DFT results

| compound | symmetry | case | method | remark | result |
|---|---|---|---|---|---|
| intermetallic BaPr3Ni4 | P21/m | - | r2SCAN | 4f moments left out | net spin moment 0.00 μB per atom |
| nickel titanium sulfide Ni3TiS5 | P3m1 | - | PBE | - | density 4.03 g/cm³; energy above the convex hull of competing phases 53 meV per atom; E_coh per atom 4.51 eV atom⁻¹; density of states at the Fermi level 0.86 per eV per atom |
| (100)-oriented intermetallic RhIrGa2 surface | P4/mmm | - | RPBE | relaxed again to a volume 8% larger than its try's | RPBE adsorption energy of C 2.86 eV; RPBE-calculated adsorption energy E_ads for CH3 0.82 eV; C adsorption energy minus CH3 adsorption energy (RPBE) 2.04 eV |
| barium cerium silver sulfide Ba2CeAg2S5 | C2/m | - | PET-OMat corrected by r²SCAN+rVV10, by classical dynamics | an upper limit | base-10 logarithm of the tracer self-diffusion coefficient of silver at 600 K with no defects introduced (value or upper bound) -8.33 log₁₀ of cm²/s; base-10 logarithm of the silver ion conductivity (or its upper limit) in the pristine crystal at 600 K from molecular dynamics using a DFT-corrected interatomic potential -3.95 S/cm |
| LaEu2O4Br | R-3m | - | r2SCAN | - | net spin moment 1.50 μB per atom |
| LaRu2SiN | Cmcm | - | PBEsol | - | density 8.30 g/cm³; density of states at the Fermi level 0.45 per eV per atom |
| sodalite-type Sr4Al6O12Te | - | - | r2SCAN | - | formation energy from the elements -3.23 eV atom⁻¹ |
| ScAlTeO6 | P312 | - | LDA | - | net spin moment 0.00 μB per atom |
| K3NbS4 | Pnma | - | r²SCAN+rVV10 | - | average volume per atom 28.6 A^3/atom |
| LaNBr | C2/m | - | r²SCAN+D4 | - | density 5.38 g/cm³; energy above the convex hull of competing phases 91 meV per atom |
| Pt supported on Co-covered Ir(111) at 200°C under an external strain of −2% | - | - | RPBE harmonic vibrations | - | ν(C–O) of atop CO 2055 1/cm |
| ordered Pb3I3.5Br3.5 | C2/m | - | r²SCAN+rVV10 | - | density 6.27 g/cm³; E_coh per atom 2.74 eV atom⁻¹ |
| ThSiN | R-3m | - | r²SCAN+D4 | - | average volume per atom 19.1 A^3/atom |
| MoS2 with 20% WS2, doped with 10^20.05 cm⁻³ Nb, grown at 1100 °C with anion share 0.9 | - | - | VASP (PBEsol with hybrid band edges) | - | log10 of the free hole concentration p in cm⁻³ 18.99; acceptor ionization energy 0.179 eV; log₁₀(solubility/cm⁻³) 20.56; supersaturation of the dopant -0.502 eV |
| Sr2MgNi2 | P4/mbm | - | r2SCAN | - | average volume per atom 24.6 A^3/atom |
| AlO(OH) | Pmn21 | - | r2SCAN | - | hydrogenic donor binding energy 85.23 meV; orbit radius of a donor electron in the hydrogenic model 9.2 Å; total (electronic + ionic) dielectric constant ε0 for screening of a point charge 9.2 |
| (01-11)-oriented intermetallic Ni2Ga3 surface | P-3m1 | without spin polarization | r2SCAN | - | surface energy per unit area 1.37 J/m^2 |
| Gd3Y2Pt2Pb | Fmm2 | - | r2SCAN | - | net spin moment 3.01 μB per atom |
| Ag(0.08% Sn) with Σ5(310) grain boundaries and 40 nm grain size | - | - | PBE segregation energy in McLean's isotherm | - | solute concentration in the bulk of the grains 0.063 at% |
| chromium tungsten oxide CrW3O12 | P1 | without spin polarization | r²SCAN+rVV10 | - | formation energy from the elements -2.12 eV atom⁻¹ |
| intermetallic ScIr4In4 | P-3m1 | - | r2SCAN | - | formation energy from the elements -0.45 eV atom⁻¹ |
| Bi2Si6O15 | P63/m | - | PBE0 | - | theoretical minimum direct band gap 7.07 eV; density 4.16 g/cm³ |
| BP with 40% BAs, doped with 10^18.5 cm⁻³ Be, grown at 900 °C with anion share 0 and 10^−3 bar of hydrogen, annealed at 575 °C | - | - | VASP (PBEsol with hybrid band edges) | - | log10 of the free hole concentration p in cm⁻³ 18.27; supersaturation of the dopant -0.102 eV |
| Al3BC3 | P63/mmc | gap: HSE06, wavelength: 589, thickness: 500 | r2SCAN | - | theoretical Kane energy at the minimum direct band gap 0.07 eV |